Formula & Case & Theory & Remark & Average M–O_2c bond length at the lower-vacuum-level surface [Å] & Bader charge averaged over O sites bound to 2 cations on the face of lower vacuum level [e] & Average M–O_3c bond length at the lower-vacuum-level surface [Å] & Bader charge averaged over O sites bound to 3 cations on the face of lower vacuum level [e] \\
\hline
substrate-free ZrO$_2$ film 8 cation layers thick, cut parallel to the (100) plane of the tetragonal P42/nmc crystal & bare surfaces, 2 × 1 lateral supercell, indices for lattice parameters 3.6, 3.6 and 5.2 Å & r2SCAN+rVV10 & not checked against measurements; it may have no barrier to the lower form; only metastable & 2.06 & -1.26 & 2.17 & -1.31 \\